DFT results

## HfOS in P213
GW (G₀W₀@r2SCAN) results
calculated band gap: 4.37 eV

## HfGa2-type TiAl2
r²SCAN results
mean Bader basin volume (Ti): 12.4 Å³
mean Bader basin volume (Al): 17.3 Å³

## tetragonal Li2HgI4 in I-42m, tetragonal
r2SCAN+rVV10 results
electron density of states mass: 0.53 m_e
effective density of conduction states at 300 K: 9.7e+18 per cm³
distance to the next conduction band: 2.20 eV
hole mass: 1.3 m_e
hole density of states mass: 2.1 m_e
effective density of valence states at 300 K: 7.4e+19 per cm³

## Ca2IrZn3 in P63/mmc
r²SCAN results
mean Bader charge (Ca): 1.32 e
mean Bader charge (Ir): -1.69 e
mean Bader charge (Zn): -0.31 e

## LaNbO3(TeO3) in P-1
r2SCAN + spin-orbit coupling results
r2SCAN gap with the coupling: 3.85 eV

## Hg(ClO3)(OH) in Pbcm
HSE06 results
calculated least direct gap: 4.54 eV
calculated band gap with spin-orbit coupling: 4.40 eV
calculated least direct gap with spin-orbit coupling: 4.53 eV

## monoclinic Ca2NiPoO6 in P2_1/c, monoclinic
r2SCAN+U results
electron density of states mass: 0.72 m_e
effective density of conduction states at 300 K: 1.5e+19 per cm³
distance to the next conduction band of its spin: 0.55 eV
hole mass: 1.3 m_e
hole density of states mass: 2.3 m_e
effective density of valence states at 300 K: 8.9e+19 per cm³

## rhombohedral La2RhAl3 in R-3m, rhombohedral
r²SCAN results
electrons per atom (filled shells, Al 3p): 2.0
band centre from the Fermi level (filled shells, Al 3p): -2.67 eV

## orthorhombic SrLaAu2 in Amm2, orthorhombic
r²SCAN results
remark: metallic, and in good metals electrons carry most of the heat
bulk over shear modulus: 2.91
longitudinal sound speed: 2.98 km/s
transverse sound speed: 1.45 km/s
mean sound speed: 1.62 km/s
Debye temperature: 159 K
minimum lattice thermal conductivity: 0.35 W/(m K)

## orthorhombic Fe5PdPt6 in Cmmm, orthorhombic
r²SCAN results
mean Bader charge (Fe): 0.84 e
mean Bader charge (Pd): -0.12 e
mean Bader charge (Pt): -0.68 e

## hexagonal TaNbGaC in P-6m2, hexagonal
r²SCAN results
wavelength (dip in reflectance): 560 nm
reflectance (dip in reflectance): 46 %

## monoclinic CsBS3O11 in P2_1/c, monoclinic
r²SCAN results
energy above hull: 0.0 meV/atom
cohesive energy: 4.59 eV/atom
density: 2.80 g/cm³

## tetragonal TaW2Mo5 in I4/mmm, tetragonal
r²SCAN results
interband ε2 (3 eV): 23
interband ε2 (5 eV): 21

## KBS4O12Cl4 in Cc
HSE06 results
calculated band gap: 6.59 eV

## C18H34MnN4O14 in P-1
r2SCAN+rVV10 results
net moment: 0.07 μB per atom

## Y2PdAgGa4 in Amm2
r²SCAN results
absorption of a small sphere in water (400 to 700 nm): 15 μm²/μm³
absorption of a small sphere in water (700 to 1350 nm): 4.8 μm²/μm³